DFT results

When TaNbIr2Ge2 (space group Pm) is calculated with r²SCAN, the calculated minimum vertical band gap in the presence of SOC is 1.04 eV.